Computed values

compound & space group & system & theory & result \\
\hline
NdRbTe2 & R-3m & using the KNdTe2 cell parameters & PBE & D(E) averaged from about 0.2 eV below to about 0.2 eV above EF 3.923 states/eV per atom; mean magnitude of the group velocity on the Fermi surface 0.267 10⁵ m/s; spin polarization near EF 100 %; largest atomic spin magnetic moment 3.207 Bohr magnetons \\
Pt3NiGeSi3 & Pm & at 16 GPa & PBE & D(E) averaged from about 0.2 eV below to about 0.2 eV above EF 0.244 states/eV per atom \\